Calculated properties

We ran HSE06+D3(BJ) on ThK2I5Br [Cm] (remark: doubtful: the cell and its end members may not have kept one structure) and found that its energy of mixing from K2ThI6 and K2ThBr6 in the P-31m structure is 0.947 meV/atom.